Relaxed structures from a DFT study of interstitial O near the interface of amorphous HfO2 on amorphous InGaZn4O7

They can include metastable forms and reference structures, such as a clean host or a free molecule. Learned potentials proposed many of the starting structures, and made any amorphous part.

A periodic cell (Ga11Hf40In11O158Zn44, charge +2), relaxed in HSE06:
264
Lattice="11 0 0 0 11 0 0 0 26.5684" pbc="T T T"
O 4.369 8.615 0.179
O 9.184 2.672 0.252
O 10.957 7.08 0.539
O 2.917 6.476 0.66
In 1.429 2.464 0.861
O 6.774 8.878 0.882
O 9.709 9.45 0.861
Zn 7.382 7.019 1.094
Zn 0.131 10.765 1.057
O 6.171 5.498 1.282
O 1.896 10.007 1.267
Zn 5.943 1.739 1.397
O 1.246 4.432 1.441
Zn 2.827 8.36 1.491
O 5.187 10.936 1.494
In 7.966 10.405 1.596
Zn 4.428 5.992 1.964
Zn 3.333 0.052 2.131
O 10.875 1.49 2.075
Zn 10.171 7.846 2.201
O 7.831 1.349 2.267
O 5.344 3.205 2.444
O 2.628 1.837 2.451
Zn 5.539 9.058 2.511
O 8.863 4.043 2.734
Zn 6.883 4.311 2.701
Ga 9.298 2.289 2.821
O 8.432 7.181 2.759
O 4.195 7.765 2.866
Zn 1.466 5.128 3.197
O 3.455 5.373 3.584
O 0.112 6.466 3.645
O 7.031 9.888 3.56
Zn 1.008 1.802 3.739
In 3.749 3.183 3.705
O 10.263 9.132 3.906
O 3.962 10.548 3.975
In 9.013 5.663 4.132
Zn 5.763 0.182 4.377
O 1.733 3.498 4.414
O 9.961 1.828 4.537
Zn 8.232 8.692 4.513
O 7.042 4.858 4.599
Ga 3.587 6.985 4.627
O 2.175 8.326 4.55
Ga 0.397 7.905 4.772
Zn 10.17 10.895 4.753
O 5.037 2.06 4.99
O 1.276 0.268 5.098
Ga 2.735 9.992 5.163
Zn 6.382 3.342 5.521
O 8.275 7.151 5.666
O 5.045 7.371 5.677
Zn 1.051 4.659 5.896
O 10.043 4.934 5.854
Zn 9.576 3.037 6.121
Zn 6.506 6.123 6.081
O 8.875 10.337 6.09
O 2.402 6.074 6.221
O 6.004 10.832 6.357
Ga 1.188 1.329 6.65
O 0.085 7.897 6.571
Zn 4.679 1.31 6.744
O 7.775 2.387 6.724
Zn 5.354 8.958 6.745
Ga 7.686 0.474 6.925
O 0.485 2.983 6.92
O 5.354 4.492 6.89
O 3.291 9.465 6.872
In 9.458 6.539 7.326
O 2.861 1.097 7.375
Zn 10.203 9.539 7.375
Zn 3.702 5.284 7.49
Zn 1.99 7.654 7.546
O 0.067 0.306 7.69
O 7.627 5.507 7.987
O 6.341 8.327 8.348
In 6.566 3.656 8.438
O 5.235 2.013 8.487
Ga 2.67 10.447 8.46
O 7.695 0.243 8.734
Zn 0.643 3.88 8.722
O 10.677 5.561 8.737
O 9.39 8.37 8.745
O 3.472 6.891 8.841
O 1.433 9.102 8.811
O 2.612 4.144 8.889
Zn 3.32 2.348 9.203
Ga 0.242 0.913 9.432
Zn 4.634 8.342 9.449
Zn 5.747 0.517 9.588
In 6.747 6.452 9.606
O 4.191 10.238 9.588
O 2.046 0.77 9.803
O 10.698 2.584 9.818
In 7.707 9.335 9.79
O 5.345 4.902 10.024
In 10.928 8.933 10.284
Zn 8.253 1.354 10.425
O 7.362 3.123 10.406
In 3.295 5.508 10.443
O 10.116 10.865 10.376
Ga 10.274 5.92 10.467
O 6.061 7.984 10.844
O 8.426 6.117 10.883
O 4.062 2.09 11.039
O 0.518 7.129 11.069
O 6.906 10.979 11.077
Zn 5.563 3.348 11.357
O 8.926 8.864 11.485
In 3.332 10.991 11.519
Zn 8.421 4.269 11.642
O 10.42 4.561 11.725
Zn 10.772 2.632 11.771
O 1.6 9.828 11.935
O 2.299 4.608 12.076
O 3.7 6.916 12.063
Zn 2.048 7.973 12.162
Zn 9.414 10.621 12.225
O 9.083 1.607 12.285
Zn 2.753 2.683 12.413
Zn 8.285 7.387 12.543
Ga 5.162 7.957 12.535
O 4.701 9.74 12.579
Zn 6.363 10.788 12.924
O 1.022 1.86 13
Zn 0.557 5.466 13.074
O 5.146 4.016 13.16
O 6.513 7.044 13.426
O 3.728 0.957 13.454
O 8.182 4.117 13.578
Zn 3.498 5.143 13.587
Zn 1.038 10.89 13.688
O 6.546 1.618 13.773
Ga 8.269 2.284 13.846
O 1.371 7.155 13.778
O 9.528 6.687 13.899
O 10.191 10.004 13.879
Zn 6.485 5.093 13.985
Zn 10.727 8.151 14.319
O 7.147 9.607 14.289
O 2.967 3.225 14.437
Zn 4.057 10.279 14.6
Hf 4.817 2.244 14.665
O 10.937 4.306 14.665
O 4.487 8.244 14.758
O 2.157 9.766 14.912
Hf 1.14 2.724 14.994
O 9.287 1.553 15.189
Hf 9.278 5.288 15.36
O 3.112 5.796 15.399
Hf 2.547 7.748 15.418
Hf 8.722 10.36 15.36
Hf 6.479 7.868 15.513
O 0.96 0.905 15.636
O 7.261 5.923 15.622
O 4.763 0.714 16.027
O 5.145 3.799 16.015
O 8.448 8.382 16.119
O 0.612 7.983 16.169
O 8.207 3.8 16.27
O 7.519 0.492 16.545
O 10.22 10.044 16.627
O 1.828 3.349 16.84
Hf 1.282 10.311 16.871
Hf 3.407 4.647 17.043
O 5.361 6.57 17.022
O 5.854 9.11 17.014
Hf 8.73 2.079 17.221
O 9.8 6.06 17.173
O 2.861 8.785 17.208
Hf 6.585 4.739 17.364
Hf 10.044 8.088 17.438
Hf 5.839 0.068 17.647
O 1.931 0.711 18.111
O 10.24 3.517 18.104
Hf 4.434 7.941 18.178
O 10.149 1.058 18.319
O 2.956 6.2 18.269
O 7.269 2.896 18.357
Hf 0.919 2.326 18.529
O 4.866 4.244 18.47
O 0.259 9.442 18.682
O 7.656 5.85 18.786
O 8.726 8.701 18.934
O 7.514 0.3 18.998
O 4.718 9.891 18.967
O 5.104 1.498 19.225
Hf 9.522 5.09 19.187
O 2.306 3.771 19.289
O 0.362 6.91 19.422
Hf 9.38 10.626 19.57
O 5.634 7.437 19.806
Hf 1.904 5.694 20.047
Hf 4.18 3.23 20.067
Hf 7.654 7.649 20.239
Hf 7.195 1.971 20.286
Hf 1.048 8.748 20.36
O 8.597 3.676 20.476
O 2.821 7.628 20.507
O 0.618 1.993 20.562
O 2.394 10.288 20.578
Hf 4.355 10.977 20.551
O 10.947 4.66 20.722
O 8.98 1.136 20.862
O 9.051 6.438 20.868
O 5.904 3.414 21.098
O 3.649 5.094 21.11
O 10.875 10.357 21.121
O 3.316 1.647 21.185
O 8.345 9.525 21.345
O 6.183 0.484 21.405
Hf 10.003 2.729 21.578
Hf 4.676 7.442 21.603
Hf 1.574 0.667 21.823
O 4.733 9.455 21.903
O 6.715 7.919 22.129
O 10.925 8.03 22.12
Hf 10.332 5.905 22.334
O 1.46 6.037 22.256
O 7.832 2.478 22.738
O 5.59 5.862 22.673
Hf 6.64 9.996 22.667
Hf 6.668 4.126 22.858
Hf 9.822 9.877 22.887
O 10.886 1.321 23.043
O 2.079 3.5 23.059
Hf 3.348 4.965 23.128
O 1.681 9.777 23.065
O 10.373 3.955 23.219
O 8.268 5.566 23.281
O 3.539 7.246 23.333
Hf 1.502 7.748 23.499
O 8.261 10.98 23.618
O 4.813 3.525 23.673
O 2.356 1.084 23.781
O 8.732 8.368 23.876
O 5.692 0.578 24.114
Hf 7.064 7.088 24.103
Hf 0.861 2.677 24.324
O 10.936 6.702 24.476
O 6.002 8.864 24.482
Hf 7.366 1.519 24.618
O 10.802 9.622 24.74
Hf 4.055 1.936 24.795
Zn 9.198 4.524 24.84
O 7.433 3.653 24.936
O 2.47 5.695 24.869
Hf 1.83 10.481 25.041
O 5.56 6.115 25.248
O 2.182 8.45 25.28
Hf 3.878 7.186 25.503
O 3.694 0.067 25.702
O 2.546 2.93 25.709
O 10.966 4.022 25.698
Hf 9.83 8.078 25.663
O 8.239 6.81 25.857
O 0.744 0.996 25.971
O 5.505 2.436 26.129
Hf 5.528 10.123 26.091
O 9.205 1.657 26.164
Zn 6.055 4.392 26.208
O 7.285 0.272 26.262
Hf 1.105 5.617 26.407

A periodic cell (Ga11Hf40In11O158Zn44, charge -1, net moment 1 μB), relaxed in HSE06:
264
Lattice="11 0 0 0 11 0 0 0 26.5684" pbc="T T T"
O 4.522 8.593 0.035
O 10.985 7.017 0.542
O 3.037 6.474 0.581
O 9.685 9.289 0.735
In 1.485 2.535 0.824
O 6.865 9.066 0.911
Zn 0.144 10.587 1
Zn 7.327 7.158 1.069
O 6.153 5.595 1.245
O 1.964 9.951 1.167
Zn 2.97 8.365 1.297
O 1.49 4.511 1.446
O 5.126 0.013 1.468
Zn 5.799 1.867 1.455
In 8.112 10.628 1.602
Zn 4.379 5.912 1.943
O 10.751 2.249 2.012
Zn 3.286 0.07 2.119
Zn 10.124 7.846 2.165
O 7.563 1.565 2.349
Zn 5.6 9.222 2.435
O 10.049 0.264 2.465
O 2.496 1.813 2.51
O 5.143 3.417 2.468
O 8.7 4.211 2.712
Zn 6.759 4.432 2.713
Ga 9.086 2.442 2.84
O 8.364 7.234 2.783
O 4.3 7.854 2.751
Zn 1.449 5.197 3.209
O 7.065 9.998 3.565
Zn 0.801 1.975 3.717
In 3.616 3.208 3.747
O 3.404 5.524 3.652
O 0.063 6.427 3.708
O 10.226 9.014 3.944
O 3.945 10.571 3.969
In 8.935 5.713 4.156
Zn 5.755 0.244 4.346
Ga 3.707 7.216 4.422
Zn 8.191 8.646 4.374
O 9.847 2 4.538
O 1.675 3.575 4.469
Zn 10.046 10.944 4.475
O 6.939 4.928 4.64
O 2.177 8.354 4.592
Ga 0.396 7.875 4.805
O 4.959 2.1 4.997
O 1.218 0.342 5.058
Ga 2.675 10.081 5.144
Zn 6.263 3.409 5.524
O 8.185 7.213 5.694
O 4.995 7.463 5.682
Zn 0.905 4.666 5.947
O 9.919 4.976 5.904
O 8.918 10.537 6.047
Zn 9.469 3.079 6.132
Zn 6.433 6.191 6.106
O 5.991 10.896 6.346
O 2.147 5.996 6.517
Ga 1.12 1.342 6.626
O 0.011 7.928 6.595
Zn 4.608 1.304 6.739
O 7.673 2.468 6.771
Zn 5.31 9.047 6.755
O 3.313 9.656 6.847
Ga 7.66 0.547 6.908
O 5.295 4.552 6.938
O 0.357 2.961 6.958
In 9.391 6.58 7.333
Zn 10.111 9.592 7.271
O 2.793 1.215 7.407
Zn 3.615 5.268 7.515
O 0.186 0.209 7.743
Zn 1.807 7.506 7.703
O 7.586 5.537 8.028
In 6.541 3.664 8.436
O 6.295 8.364 8.355
Ga 2.621 10.466 8.444
O 5.206 2.025 8.482
O 7.689 0.265 8.719
Zn 0.609 3.897 8.727
O 10.647 5.598 8.747
O 9.352 8.427 8.717
O 3.488 6.867 8.918
O 1.505 9.027 8.885
O 2.563 4.125 8.976
Zn 3.293 2.337 9.204
Ga 0.246 0.915 9.446
Zn 4.591 8.36 9.466
Zn 5.729 0.533 9.572
In 6.697 6.457 9.642
O 4.174 10.259 9.579
O 2.037 0.75 9.841
O 10.661 2.574 9.816
In 7.666 9.348 9.778
O 5.346 4.876 10.074
In 10.893 8.93 10.236
Zn 8.257 1.343 10.414
O 7.359 3.107 10.404
O 10.116 10.866 10.388
In 3.308 5.484 10.488
Ga 10.25 5.922 10.482
O 8.404 6.11 10.897
O 6.031 7.989 10.864
O 4.064 2.077 11.043
O 0.472 7.148 11.085
O 6.885 10.986 11.062
Zn 5.569 3.314 11.374
O 8.898 8.864 11.465
In 3.341 10.973 11.521
Zn 8.411 4.252 11.631
O 10.414 4.547 11.715
Zn 10.756 2.615 11.773
O 1.616 9.815 11.953
O 2.29 4.594 12.107
O 3.696 6.899 12.101
Zn 2.035 7.957 12.158
Zn 9.423 10.599 12.233
O 9.074 1.58 12.29
Zn 2.747 2.66 12.403
Zn 8.297 7.389 12.55
Ga 5.153 7.94 12.588
O 4.718 9.734 12.588
Zn 6.383 10.773 12.922
O 1.019 1.833 12.97
Zn 0.564 5.435 13.074
O 5.149 3.998 13.174
O 6.54 7.017 13.423
O 3.73 0.933 13.456
O 8.184 4.084 13.558
Zn 3.489 5.102 13.632
Zn 1.062 10.848 13.684
O 6.548 1.604 13.775
O 1.397 7.111 13.778
Ga 8.276 2.256 13.862
O 9.551 6.653 13.88
O 10.211 9.957 13.867
Zn 6.496 5.072 13.978
Zn 10.754 8.108 14.332
O 7.188 9.583 14.265
O 2.961 3.186 14.406
O 10.938 4.258 14.634
Zn 4.083 10.256 14.601
Hf 4.815 2.224 14.674
O 4.527 8.195 14.72
O 2.2 9.712 14.898
Hf 1.139 2.677 14.98
O 9.322 1.519 15.179
Hf 9.29 5.247 15.345
O 3.118 5.745 15.446
Hf 2.589 7.701 15.422
Hf 8.756 10.316 15.366
Hf 6.521 7.834 15.523
O 0.989 0.84 15.582
O 7.283 5.881 15.608
O 4.785 0.683 16.017
O 5.121 3.757 16.035
O 8.485 8.337 16.101
O 8.215 3.748 16.235
O 0.661 7.936 16.155
O 7.549 0.458 16.529
O 10.264 9.983 16.607
O 1.84 3.292 16.799
Hf 1.323 10.264 16.856
O 5.418 6.568 17.009
O 5.887 9.099 16.991
Hf 3.404 4.598 17.117
O 9.842 6.019 17.12
Hf 8.75 2.051 17.23
O 2.915 8.751 17.191
Hf 6.622 4.704 17.377
Hf 10.112 8.027 17.456
Hf 5.87 0.063 17.659
O 10.276 3.492 18.047
O 1.967 0.683 18.061
Hf 4.496 7.914 18.182
O 10.185 1.016 18.281
O 7.27 2.856 18.332
O 3.009 6.201 18.292
Hf 0.931 2.282 18.511
O 4.912 4.246 18.49
O 0.335 9.389 18.639
O 7.715 5.792 18.739
O 8.767 8.656 18.898
O 7.541 0.291 18.985
O 4.763 9.864 18.957
O 5.108 1.464 19.192
O 2.36 3.774 19.185
Hf 9.59 5.076 19.184
O 0.351 6.851 19.317
Hf 9.401 10.585 19.569
O 5.684 7.418 19.805
Hf 4.221 3.197 20.079
Hf 1.892 5.656 20.06
Hf 7.252 1.97 20.318
Hf 7.707 7.663 20.281
Hf 1.111 8.743 20.349
O 8.699 3.615 20.366
O 0.68 1.964 20.512
O 2.818 7.554 20.566
O 2.436 10.283 20.567
Hf 4.392 10.946 20.554
O 10.998 4.649 20.703
O 9.032 1.107 20.828
O 9.045 6.389 20.908
O 5.932 3.389 21.087
O 10.927 10.315 21.051
O 3.378 1.633 21.203
O 3.604 4.958 21.156
O 8.403 9.497 21.266
O 6.204 0.499 21.406
Hf 10.066 2.715 21.561
Hf 4.74 7.374 21.638
Hf 1.622 0.674 21.862
O 4.768 9.43 21.881
O 0.023 7.972 22.043
O 6.757 7.975 22.129
O 1.463 5.932 22.273
Hf 10.282 5.878 22.453
O 7.892 2.52 22.629
O 5.8 5.863 22.559
Hf 6.663 10.026 22.696
O 10.873 1.139 22.921
Hf 6.59 4.057 22.949
Hf 9.951 9.829 22.854
O 1.783 3.227 22.95
O 1.696 9.718 23.035
Hf 2.997 4.655 23.104
O 10.359 3.931 23.178
O 3.619 7.279 23.322
O 8.326 5.465 23.399
Hf 1.589 7.703 23.454
O 8.35 10.863 23.541
O 4.668 3.468 23.597
O 8.904 8.225 23.744
O 2.329 0.979 23.836
Hf 7.172 7.06 24.051
O 5.817 0.591 24.209
O 0.027 6.668 24.434
Hf 0.599 2.424 24.481
O 6.163 8.896 24.469
Hf 7.811 1.493 24.632
O 10.846 9.609 24.728
Hf 4.101 1.872 24.825
O 2.533 5.652 24.812
O 7.244 3.561 24.937
Zn 9.21 4.115 24.879
O 9.603 2.09 25.064
Hf 1.897 10.397 25.097
O 5.656 6.072 25.151
O 2.208 8.359 25.275
Hf 3.992 7.135 25.409
O 2.452 2.872 25.589
Hf 9.884 8.031 25.636
O 3.76 0.005 25.686
O 0.069 4.069 25.735
O 8.2 6.964 25.877
Hf 5.669 10.198 26.044
O 0.822 0.859 26.11
Zn 5.973 4.4 26.229
O 7.39 0.405 26.306
O 5.158 2.602 26.321
Hf 1.177 5.617 26.37

A periodic cell (Ga11Hf40In11O158Zn44, charge +2, net moment 2 μB), relaxed in HSE06:
264
Lattice="11 0 0 0 11 0 0 0 26.5684" pbc="T T T"
O 4.362 8.621 0.206
O 9.125 2.617 0.258
O 10.96 7.082 0.53
O 2.933 6.469 0.666
O 9.718 9.453 0.849
In 1.45 2.448 0.871
O 6.792 8.854 0.856
Zn 7.404 6.995 1.078
Zn 0.166 10.741 1.09
O 6.187 5.482 1.28
Zn 5.954 1.725 1.387
O 1.255 4.419 1.444
O 1.894 9.966 1.401
Zn 2.838 8.332 1.537
O 5.197 10.923 1.504
In 7.965 10.397 1.573
Zn 4.443 5.968 1.965
O 10.859 1.498 2.069
Zn 3.35 0.029 2.168
Zn 10.186 7.839 2.198
O 7.83 1.321 2.292
O 5.343 3.193 2.427
O 2.633 1.818 2.463
Zn 5.564 9.023 2.493
O 8.867 4.012 2.741
Zn 6.887 4.291 2.701
O 8.45 7.156 2.745
Ga 9.287 2.258 2.87
O 4.228 7.735 2.884
Zn 1.48 5.106 3.202
O 7.045 9.858 3.547
O 3.468 5.351 3.587
O 0.124 6.444 3.645
Zn 1.01 1.788 3.741
In 3.762 3.164 3.709
O 10.274 9.108 3.905
O 3.984 10.534 4.003
In 9.025 5.643 4.128
Zn 5.79 0.157 4.373
O 1.743 3.479 4.42
Zn 8.245 8.668 4.501
O 9.976 1.802 4.563
O 7.05 4.843 4.597
Ga 3.603 6.961 4.636
O 2.191 8.304 4.553
Ga 0.412 7.883 4.771
Zn 10.19 10.864 4.768
O 5.057 2.045 4.986
O 1.284 0.249 5.1
Ga 2.744 9.972 5.17
Zn 6.396 3.328 5.526
O 8.289 7.132 5.659
O 5.055 7.348 5.695
Zn 1.061 4.644 5.899
O 10.053 4.918 5.855
Zn 9.588 3.024 6.143
Zn 6.521 6.106 6.085
O 8.886 10.317 6.096
O 2.413 6.058 6.221
O 6.018 10.817 6.357
Ga 1.198 1.316 6.649
O 0.098 7.883 6.571
Zn 4.69 1.294 6.738
O 7.787 2.373 6.73
Zn 5.365 8.945 6.745
Ga 7.7 0.458 6.929
O 0.498 2.971 6.927
O 5.362 4.474 6.891
O 3.296 9.444 6.881
In 9.468 6.528 7.324
O 2.871 1.08 7.371
Zn 10.219 9.524 7.383
Zn 3.712 5.274 7.492
Zn 2.001 7.647 7.547
O 0.072 0.299 7.69
O 7.632 5.498 7.983
In 6.57 3.645 8.442
O 6.35 8.319 8.352
O 5.24 1.999 8.485
Ga 2.674 10.437 8.463
O 7.701 0.233 8.738
Zn 0.652 3.872 8.728
O 10.681 5.551 8.739
O 9.398 8.357 8.75
O 3.477 6.883 8.842
O 1.432 9.096 8.812
O 2.62 4.135 8.889
Zn 3.328 2.339 9.2
Ga 0.244 0.907 9.432
Zn 4.639 8.336 9.448
Zn 5.752 0.506 9.589
In 6.751 6.445 9.603
O 4.193 10.23 9.591
O 2.05 0.765 9.801
O 10.699 2.578 9.818
In 7.715 9.327 9.792
O 5.348 4.896 10.024
In 10.934 8.929 10.293
Zn 8.254 1.348 10.428
O 7.363 3.117 10.408
In 3.298 5.502 10.443
O 10.118 10.861 10.38
Ga 10.275 5.915 10.467
O 6.063 7.976 10.844
O 8.426 6.113 10.883
O 4.063 2.087 11.039
O 0.52 7.121 11.074
O 6.909 10.972 11.08
Zn 5.564 3.344 11.36
O 8.929 8.859 11.488
In 3.331 10.988 11.519
Zn 8.42 4.266 11.645
O 10.418 4.558 11.726
Zn 10.768 2.628 11.77
O 1.599 9.822 11.933
O 2.295 4.606 12.073
O 3.7 6.911 12.067
Zn 2.05 7.968 12.167
Zn 9.408 10.618 12.227
O 9.08 1.605 12.29
Zn 2.751 2.683 12.409
Zn 8.284 7.383 12.545
Ga 5.163 7.955 12.532
O 4.7 9.737 12.579
Zn 6.359 10.789 12.926
O 1.021 1.856 12.994
Zn 0.548 5.471 13.076
O 5.143 4.017 13.16
O 6.511 7.046 13.43
O 3.726 0.954 13.454
O 8.177 4.117 13.58
Zn 3.494 5.146 13.583
Zn 1.034 10.887 13.686
O 6.542 1.62 13.774
O 1.366 7.156 13.783
Ga 8.266 2.284 13.851
O 9.526 6.685 13.903
O 10.186 10.004 13.881
Zn 6.48 5.095 13.986
Zn 10.722 8.152 14.327
O 7.145 9.609 14.291
O 2.961 3.224 14.433
Zn 4.051 10.278 14.601
Hf 4.812 2.246 14.663
O 10.929 4.306 14.664
O 4.481 8.249 14.766
O 2.15 9.764 14.911
Hf 1.132 2.722 14.985
O 9.284 1.557 15.196
Hf 9.272 5.287 15.365
O 3.108 5.797 15.394
Hf 2.542 7.75 15.424
Hf 8.719 10.364 15.363
Hf 6.475 7.873 15.517
O 0.958 0.905 15.631
O 7.257 5.927 15.623
O 4.755 0.72 16.029
O 5.137 3.802 16.015
O 8.445 8.386 16.123
O 0.607 7.982 16.176
O 8.196 3.8 16.272
O 7.508 0.499 16.54
O 10.218 10.046 16.627
O 1.815 3.354 16.831
Hf 1.278 10.318 16.872
Hf 3.396 4.649 17.038
O 5.357 6.582 17.021
O 5.851 9.12 17.016
Hf 8.714 2.081 17.233
O 9.791 6.064 17.179
O 2.855 8.799 17.209
Hf 6.575 4.749 17.364
Hf 10.041 8.095 17.447
Hf 5.832 0.078 17.646
O 1.928 0.723 18.106
O 10.227 3.521 18.11
Hf 4.427 7.952 18.178
O 10.149 1.064 18.315
O 2.945 6.211 18.252
O 7.269 2.924 18.373
Hf 0.913 2.337 18.52
O 4.856 4.258 18.466
O 0.248 9.461 18.689
O 7.642 5.867 18.785
O 8.713 8.722 18.933
O 7.519 0.335 18.99
O 4.715 9.902 18.966
O 5.096 1.512 19.223
Hf 9.502 5.095 19.184
O 2.301 3.787 19.273
O 0.36 6.937 19.417
Hf 9.377 10.643 19.571
O 5.625 7.448 19.804
Hf 1.899 5.713 20.031
Hf 4.171 3.245 20.063
Hf 7.643 7.661 20.233
Hf 7.188 1.989 20.302
Hf 1.042 8.765 20.364
O 8.585 3.698 20.499
O 2.821 7.646 20.487
Hf 4.345 10.992 20.544
O 0.619 2.009 20.557
O 2.383 10.31 20.566
O 10.947 4.675 20.706
O 8.979 1.155 20.866
O 9.051 6.457 20.852
O 5.891 3.441 21.093
O 3.635 5.109 21.105
O 10.866 10.377 21.127
O 3.31 1.665 21.186
O 8.332 9.539 21.347
O 6.176 0.487 21.395
Hf 10.012 2.747 21.572
Hf 4.662 7.459 21.599
Hf 1.568 0.683 21.82
O 4.719 9.47 21.899
O 6.702 7.929 22.126
O 10.909 8.052 22.119
O 1.451 6.065 22.243
Hf 10.33 5.92 22.316
O 7.77 2.468 22.733
O 5.564 5.877 22.68
Hf 6.621 10.007 22.667
Hf 6.665 4.141 22.854
Hf 9.794 9.892 22.883
O 10.882 1.348 23.044
O 1.696 9.788 23.046
O 2.065 3.53 23.064
Hf 3.348 4.992 23.127
O 10.351 3.98 23.207
O 8.244 5.59 23.251
O 3.524 7.264 23.328
Hf 1.486 7.765 23.502
O 8.238 10.995 23.623
O 4.804 3.542 23.677
O 2.348 1.106 23.775
O 8.697 8.393 23.897
O 5.661 0.584 24.095
Hf 7.044 7.097 24.096
Hf 0.846 2.715 24.323
O 10.917 6.717 24.458
O 5.964 8.864 24.48
Hf 7.317 1.528 24.624
O 10.807 9.611 24.713
Hf 4.038 1.95 24.788
O 7.451 3.676 24.94
Zn 9.192 4.638 24.851
O 2.466 5.72 24.868
Hf 1.831 10.493 25.015
O 5.556 6.13 25.256
O 2.182 8.471 25.282
Hf 3.875 7.208 25.509
O 3.683 0.078 25.708
O 2.537 2.945 25.709
O 10.974 4.072 25.672
Hf 9.825 8.083 25.656
O 8.268 6.748 25.832
O 9.349 1.845 25.943
O 0.776 0.959 26.014
O 5.519 2.429 26.106
Hf 5.517 10.129 26.093
Zn 6.061 4.398 26.198
O 7.262 0.273 26.255
Hf 1.116 5.615 26.417
